{"compound": "BaMnO7P2", "space_group": "P21/c", "system": "(011) face, Ba-terminated, with O, Mn and O beneath", "method": "r2SCAN+U", "outward relaxation of surface Ba atoms relative to the slab center [Å]": -0.43}
{"compound": "BaF7P", "space_group": "P-1", "system": "(01-1) face, F-terminated, with F, F and P beneath", "method": "DFT-r2SCAN", "outward relaxation of surface F atoms relative to the slab center [Å]": -0.25}
{"compound": "CuB4O7", "space_group": "Cmcm", "system": "(100) surface, ending in O over B", "method": "DFT-r2SCAN", "outward relaxation of surface O atoms relative to the slab center [Å]": 0.07}
{"compound": "Th3N4", "space_group": "R-3m", "system": "(01-15) surface, ending in N over ThN", "method": "DFT-r2SCAN", "outward relaxation of surface N atoms relative to the slab center [Å]": -0.06}
{"compound": "Al2As6Sr5", "space_group": "Pbam", "system": "(041) face, Al-terminated, with As beneath", "method": "r2SCAN+rVV10", "outward relaxation of surface Al atoms relative to the slab center [Å]": -0.53}
{"compound": "SrCu(OH)4·H2O", "space_group": "P2/c", "system": "(100) face, terminated by half a layer of O, with H and H beneath", "method": "DFT-r2SCAN", "outward relaxation of surface O atoms relative to the slab center [Å]": -0.46}
{"compound": "Ba2Mg12Sn7", "space_group": "P-3", "system": "(11-20) face, terminated by half a layer of Ba2Sn, with Mg beneath", "method": "DFT-r2SCAN", "outward relaxation of surface Sn atoms relative to the slab center [Å]": 0.05, "outward relaxation of surface Ba atoms relative to the slab center [Å]": -0.21}
{"compound": "BaMg2Pt2", "space_group": "I4/mmm", "system": "(001) face, terminated by half a layer of Ba, with Pt beneath", "method": "DFT-r2SCAN", "outward relaxation of surface Ba atoms relative to the slab center [Å]": -0.21}
{"compound": "CHf2Tl MAX phase", "system": "(10-10) face, terminated by Tl (out of Hf2Tl), with 2 Hf (out of Hf2Tl) and 2 C beneath", "method": "DFT-r2SCAN", "outward relaxation of surface Tl atoms relative to the slab center [Å]": -0.02}
{"compound": "RuY2Zn", "space_group": "P4/mmm", "system": "(100) face, terminated by half a layer of Y, with RuZn beneath", "method": "DFT-r2SCAN", "outward relaxation of surface Y atoms relative to the slab center [Å]": -0.27}
{"compound": "HoOs2Si2", "space_group": "I4/mmm", "system": "(101) face, terminated by half a layer of Ho, with Os beneath", "method": "DFT-r2SCAN", "outward relaxation of surface Ho atoms relative to the slab center [Å]": -0.36}
{"compound": "Au5GaMg", "space_group": "P4/mmm", "system": "(001) face, terminated by half a layer of Ga, with 2 Au beneath", "method": "DFT-r2SCAN", "outward relaxation of surface Ga atoms relative to the slab center [Å]": -0.14}